[r²SCAN] Ag2GeO3 (P212121): atomic volume = 14.3 A^3/atom